substitutionally Mn-doped Σ5 (210)[001] symmetric tilt GB in fcc Cu, 1 Mn/(0.14 nm² GB), tension ⊥ GB, T = 0 K, fixed lateral cell, 30-site bicrystal, min. width 3.6 Å, GB–GB distance 12 Å, ε vs. clean bicrystal length, tension > 0 by RPBE (remark: not fully relaxed) → normal stress at 23.25% elongation 9.8 GPa, normal stress at 24% elongation 10.5 GPa